DFT-HSE06 run on InGa2PAs2 (space group Cm, #8) finished: conduction-band effective mass = 0.07 m₀
HISS run on ordered Ba2Mg0.5Zn0.5 (space group P4/mmm, #123) finished: wavenumber of the lowest-lying optical phonon at the Brillouin zone centre (negative if imaginary) = 25.41 cm⁻¹